## amorphous indium gallium zinc oxide with an atomic ratio of In:Ga:Zn = 4:1:1, O atom (bonded to 3 In and 1 Zn; 3.33 Å from the defect) at an O vacancy with one H 3.5 Å away (charge -1; as H on metal; the missing O was bonded to 2 In and 1 Ga; the metals nearest to the vacant site are In at 1.7 Å, In at 1.8 Å, In at 2.1 Å, In at 3.0 Å and In at 3.6 Å)
r²SCAN results
remark: such values missed their lab check; a learned potential made the glass; it may ionize in a larger cell; metals trap two of the electrons, and in HSE06 such forms are almost never as stable as charge +1
¹⁷O quadrupole coupling constant (C_Q): 3.08 MHz
electric field gradient asymmetry parameter: 0.38

## amorphous indium gallium zinc oxide with an atomic ratio of In:Ga:Zn = 5:1:3, O atom (bonded to 2 In, 1 Ga and 1 Zn; 3.40 Å from the defect) at interstitial H (charge +1; as a hydroxyl; nearest metals Zn at 2.4 Å, Zn at 2.5 Å, Zn at 2.5 Å, In at 2.6 Å and In at 2.7 Å)
r²SCAN results
remark: such values missed their lab check; a learned potential made the glass; the structure isn't a minimum in HSE06; includes a lasting rearrangement of the glass
¹⁷O quadrupole coupling constant (C_Q): 2.69 MHz
electric field gradient asymmetry parameter: 0.82

## amorphous In-Zn-O with In:Zn = 1:2, O atom (bonded to 2 In and 1 Zn; 2.79 Å from the defect) at an O vacancy (charge 0; the missing O was bonded to 2 In and 1 Zn; nearest metals In at 1.6 Å, Zn at 1.6 Å, In at 2.1 Å, Zn at 2.9 Å and Zn at 3.2 Å)
HSE06 on r2SCAN geometries results
remark: such values missed their lab check; a learned potential made the glass
¹⁷O quadrupole coupling constant (C_Q): 4.53 MHz

## amorphous indium gallium zinc oxide with an atomic ratio of In:Ga:Zn = 2:1:2, O atom (bonded to 1 In, 1 Ga and 1 Zn; 3.05 Å from the defect) at interstitial H (charge -1; as a hydroxyl; nearest metals Zn at 2.4 Å, In at 2.5 Å, Zn at 2.6 Å, Zn at 3.0 Å and In at 3.0 Å)
HSE06 on r2SCAN geometries results
remark: such values missed their lab check; a learned potential made the glass; it may ionize in a larger cell; metals trap two of the electrons, and in HSE06 such forms are almost never as stable as charge +1; includes a lasting rearrangement of the glass
¹⁷O quadrupole coupling constant (C_Q): 5.34 MHz

## amorphous Ga-Zn oxide (Ga:Zn = 1:1), O atom (bonded to 2 Ga and 2 Zn; 2.79 Å from the defect) at an O vacancy holding two H (charge 0; as two H on metals; the missing O was bonded to 2 Ga and 1 Zn; nearest metals Ga at 1.8 Å, Ga at 2.1 Å, Zn at 2.1 Å, Ga at 3.5 Å and Zn at 3.7 Å)
LAK on r2SCAN geometries results
remark: such values missed their lab check; a learned potential made the glass
¹⁷O quadrupole coupling constant (C_Q): -4.20 MHz

## amorphous indium gallium zinc oxide with an atomic ratio of In:Ga:Zn = 2:1:1, O atom (bonded to 2 In and 1 Ga; 3.34 Å from the defect) at an O vacancy (charge +2; the missing O was bonded to 1 In and 2 Ga; nearest metals Ga at 1.7 Å, Ga at 2.2 Å, In at 2.3 Å, Zn at 3.1 Å and In at 3.3 Å)
LAK on r2SCAN geometries results
remark: such values missed their lab check; a learned potential made the glass; includes a lasting rearrangement of the glass
¹⁷O quadrupole coupling constant (C_Q): 4.91 MHz

## amorphous Ga-Zn-O with Ga:Zn = 1:2, O atom (bonded to 2 Ga and 2 Zn; to 1 Ga and 2 Zn without the defect; 3.17 Å from the defect) at an O vacancy (charge 0; the missing O was bonded to 1 Ga and 3 Zn; nearest metals Ga at 1.4 Å, Zn at 2.0 Å, Zn at 2.4 Å, Zn at 2.5 Å and Ga at 3.4 Å)
LAK on r2SCAN geometries results
remark: such values missed their lab check; a learned potential made the glass; includes a lasting rearrangement of the glass
¹⁷O quadrupole coupling constant (C_Q): 3.18 MHz

## amorphous Ga-Zn-O with Ga:Zn = 5:1, O atom (bonded to 3 Ga at 1.85 to 1.89 Å) (the 2nd highest in coupling of 4 such), quenched structure 8, no defects
r²SCAN results
remark: such values missed their lab check; a learned potential made the glass
¹⁷O quadrupole coupling constant (C_Q): 5.77 MHz
electric field gradient asymmetry parameter: 0.32

## amorphous In-Ga-O with In:Ga = 3:1, O atom (bonded to 2 In and 1 Ga; 3.60 Å from the defect) at an O vacancy (charge 0; the missing O was bonded to 3 In; nearest metals In at 1.6 Å, In at 1.8 Å, In at 2.3 Å, Ga at 3.6 Å and In at 3.8 Å)
LAK on r2SCAN geometries results
remark: such values missed their lab check; a learned potential made the glass
¹⁷O quadrupole coupling constant (C_Q): 3.77 MHz

## amorphous In-Ga-Zn oxide (In:Ga:Zn = 2:3:1), O atom (bonded to 1 In and 2 Ga; 2.34 Å from the defect) at an O vacancy with one H 2.9 Å away (charge -1; as H on metal; the missing O was bonded to 1 In and 2 Ga; the metals nearest to the vacant site are Ga at 1.4 Å, Ga at 1.6 Å, In at 2.2 Å, Ga at 2.8 Å and Ga at 3.5 Å)
HSE06 on r2SCAN geometries results
remark: such values missed their lab check; a learned potential made the glass; metals trap two of the electrons, and in HSE06 such forms are almost never as stable as charge +1
¹⁷O quadrupole coupling constant (C_Q): 6.25 MHz

## amorphous indium gallium zinc oxide with an atomic ratio of In:Ga:Zn = 1:1:2, O atom (bonded to 2 Ga and 2 Zn; to 1 In, 1 Ga and 2 Zn without the defect; 2.94 Å from the defect) at interstitial H (charge -1; as a hydroxyl; nearest metals Zn at 2.4 Å, In at 2.6 Å, In at 2.7 Å, Ga at 2.9 Å and Zn at 2.9 Å)
HSE06 on r2SCAN geometries results
remark: such values missed their lab check; a learned potential made the glass; it may ionize in a larger cell; metals trap two of the electrons, and in HSE06 such forms are almost never as stable as charge +1; includes a lasting rearrangement of the glass
¹⁷O quadrupole coupling constant (C_Q): 2.53 MHz

## amorphous In-Zn-O with In:Zn = 1:1, O atom (bonded to 1 In and 3 Zn at 1.93 to 2.11 Å) (the lower in coupling of 2 such), quenched structure 5, no defects
HSE06 on r2SCAN geometries results
remark: such values missed their lab check; a learned potential made the glass
¹⁷O quadrupole coupling constant (C_Q): -1.71 MHz

## amorphous In-Zn-O with In:Zn = 1:5, O atom (bonded to 1 In and 3 Zn; to 1 In and 4 Zn without the defect; 2.31 Å from the defect) at an O vacancy (charge +2; the missing O was bonded to 4 Zn; nearest metals Zn at 2.0 Å, Zn at 2.1 Å, Zn at 2.3 Å, Zn at 2.5 Å and Zn at 3.3 Å)
LAK on r2SCAN geometries results
remark: such values missed their lab check; a learned potential made the glass; includes a lasting rearrangement of the glass
¹⁷O quadrupole coupling constant (C_Q): -2.00 MHz

## amorphous In-Ga-Zn oxide (In:Ga:Zn = 1:3:6), O atom (bonded to 4 Zn at 1.87 to 2.03 Å), defect-free, quenched sample 5
HSE06 on r2SCAN geometries results
remark: such values missed their lab check; a learned potential made the glass
¹⁷O quadrupole coupling constant (C_Q): -2.41 MHz

## amorphous indium gallium zinc oxide with an atomic ratio of In:Ga:Zn = 1:2:1, O atom (bonded to 1 Ga and 2 Zn; 2.95 Å from the defect) at interstitial H (charge -1; as a hydroxyl; nearest metals Zn at 2.3 Å, Zn at 2.4 Å, Zn at 2.6 Å, Ga at 2.8 Å and Ga at 3.5 Å)
r²SCAN results
remark: such values missed their lab check; a learned potential made the glass; metals trap two of the electrons, and in HSE06 such forms are almost never as stable as charge +1; includes a lasting rearrangement of the glass; the sign means little, as η is near 1
¹⁷O quadrupole coupling constant (C_Q): 3.72 MHz
electric field gradient asymmetry parameter: 0.91

## amorphous In-Ga-Zn oxide (In:Ga:Zn = 5:1:6), O atom (bonded to 1 In, 1 Ga and 2 Zn; 2.88 Å from the defect) at interstitial H (charge -1; as a hydroxyl; nearest metals Zn at 2.3 Å, In at 2.5 Å, Ga at 2.8 Å, In at 3.0 Å and Zn at 3.2 Å)
r²SCAN results
remark: such values missed their lab check; a learned potential made the glass; it may ionize in a larger cell; metals trap two of the electrons, and in HSE06 such forms are almost never as stable as charge +1; includes a lasting rearrangement of the glass
¹⁷O quadrupole coupling constant (C_Q): -2.05 MHz
electric field gradient asymmetry parameter: 0.41